| formula | space group | system | theory | remark | result |
|---|---|---|---|---|---|
| tetragonal intermetallic Ru$_3$RhAl$_4$ | P4/mmm, #123 | Zn on the Al site (ZnAl) (next to 4 Rh and 4 Ru), 1-in-16 replacement | PBEsol | - | substitutional energy 1.55 eV |
| cubic intermetallic Ir$_2$ZnGa | Fm$\bar{3}$m, #225 | neutral Ir-site vacancy (VIr), 32 atoms per supercell, pure elements as reference | PET-OMAD-S (machine-learned potential) | - | formation enthalpy 0.79 eV |
| arsenopyrite-type RhSb$_2$ | - | - | HSE06 | doubtful: it includes the strain energy of another functional's geometry | formation enthalpy -0.67 eV atom⁻¹ |
| trigonal zirconium niobium aluminum carbide (ZrNb$_3$Al$_2$C$_2$) | P3m1, #156 | N on the C site (NC) (next to 3 Nb and 3 Zr), 1-in-8 replacement | mTASK | - | N(E) within ~0.4 eV of E$_F$ 0.321 states/eV per atom |
| cubic sodium lithium rhodium hydride (Na$_2$LiRhH$_6$) | Fm$\bar{3}$m, #225 | (110) surface plane, film thickness 10.2 Å | LAK | doubtful: it includes the strain energy of another functional's geometry | specific surface energy 0.59 J/m2 |
| cubic titanium rhodium arsenide (TiRhAs) | F$\bar{4}$3m, #216 | (110) surface plane, film thickness 10.3 Å | PBEsol | - | electron affinity 4.16 eV |
| Sc5Pd4Zn | P4/mmm | - | PET-MAD-S 1.6 (machine-learned potential) | - | lowest optical-branch frequency at the BZ center (negative for an imaginary mode) 48.39 cm-1 |
| orthorhombic intermetallic YPd$_3$Au$_4$ | Immm, #71 | (100) surface plane, film thickness 9.9 Å | r2SCAN | - | N(E) within ~0.2 eV of E$_F$ 0.349 states/eV per atom |
| tetragonal intermetallic Ca$_2$LaCu | P4mm, #99 | - | r2SCAN | - | V/N 32.4 Å^3/atom |
| cubic intermetallic TiV$_2$Mo | F$\bar{4}$3m, #216 | (110) surface plane, film thickness 8.6 Å | r2SCAN | - | specific surface energy 2.36 J/m2 |
| triclinic AgBSe$_2$ | P$\bar{1}$, #2 | ultrathin sheet, 2L | PBEsol+D3(BJ) | - | electron affinity 4.18 eV |
| monoclinic zirconium titanium selenide (Zr$_2$TiSe$_6$) | C2/m, #12 | - | rev-vdW-DF2 | - | N(E) within ~0.4 eV of E$_F$ 0.251 states/eV per atom |
| K4Hf5O12 | P-3m1 | neutral O vacancy (3-fold site), 42-atom cell, from the pure elements | r2SCAN+D3(BJ) | - | formation enthalpy 6.82 eV |
| Zr3TiMo2N6 | C2/m | - | MACE-MPA-0 (machine-learned potential) | - | lowest optical-branch frequency at the BZ center (negative for an imaginary mode) 93.48 cm-1 |
| RhPt2Sn4 | R-3m | (10-11) surface, 10.9 Å film | r2SCAN | - | mean NN distance 2.669 Å; film thickness measured between the outermost atomic centers 9.315 Å; minimum nearest-neighbour distance 2.632 Å |
| RbK2I3 | P-3m1 | - | HSE06 | - | V/N 47.5 Å^3/atom |